α-quartz SiO2 (P3_221), Al interstitial (Al_i), in the lowest form on its migration path by HSE06 (remark: a rival form or path lies close; not checked against measurements) → relaxation volume (charge +3, Fermi level at the valence band top) -7.1 Å³, relaxation volume (charge +3, Fermi level at the conduction band bottom) 43.4 Å³
tetragonal Nb5Si3 (I4/mcm), r2SCAN structure by HSE06 + Boltzmann transport with a constant mean free path (remark: the same calculation in r2SCAN missed its lab check) → apparent carrier density from the size of the mean Hall coefficient at 295 K 1.20 ×10²² cm⁻³, Hall mobility at 295 K per nm of mean free path 2.96 cm²/(V s)
IrCl3 on Ir(111) by detailed balance with unit sticking on rev-vdW-DF2 (remark: this method missed its lab check on binding energies) → log10 of the desorption rate constant in s⁻¹ (200 °C) -30.1, log10 of the desorption rate constant in s⁻¹ (300 °C) -21.7, log10 of the desorption rate constant in s⁻¹ (400 °C) -15.7
gaseous MoO2Cl(NEt2)⁻, doublet, anion of: chloro(diethylamido)dioxomolybdenum by ωB97X-D3(BJ) → Hirshfeld spin population on the Cl atom 0.07, Hirshfeld spin population on the diethylamido ligand 0.07
the reaction CH3* → CH2* + H* on Ni/Si-terminated NiSi(111) by optB88-vdW//rev-vdW-DF2 (remark: the same calculation in rev-vdW-DF2 missed its lab check) → activation barrier from the adsorbed reactant 1.56 eV
silicon (100)-(2×1) with a single fluorine on each dimer atom, etch step (*Si)2(*SiF)Si• + Cl2(g) → (*Si)2(*SiF)SiCl + Cl(g) (the dangling bond taking Cl from Cl2), 1.18 nm² cell by rev-vdW-DF2//r2SCAN+rVV10 (remark: not checked against measurements; other bonds change too; without the halogen atom's spin-orbit coupling) → reaction energy (from the separated reactants to the separated products) -1.35 eV
δ-phase ZnCl2(100), reaction Zn(TMEDA)* + 2 Cl* → Zn vacancy + ZnCl2(TMEDA)(g) (TMEDA = tetramethylethylenediamine) at a top Zn atom (originally bonded to 4 Cl), 1.82 nm² cell by RPBE//r2SCAN+rVV10 (remark: not checked against measurements) → desorption energy of the etch product -0.25 eV
amorphous In-Ga-Zn oxide (In:Ga:Zn = 2:3:1), nearest metal to an H on metal at interstitial H (charge -1) by HSE06 ΔSCF on r2SCAN geometries (remark: not checked against measurements; a learned potential made the glass; without the cell's charged background, about 0.2 eV higher per unit of positive charge; most sites include a lasting rearrangement of the glass; most sites probably have a lower form) → core-level Ga 2p binding-energy shift (relative to its element's mean in the defect-free film, mean over 4 sites where that is Ga) -0.30 eV, core-level Ga 2p binding-energy shift (relative to its element's mean in the defect-free film, lowest of 4 sites where that is Ga) -0.47 eV, core-level Ga 2p binding-energy shift (relative to its element's mean in the defect-free film, highest of 4 sites where that is Ga) -0.12 eV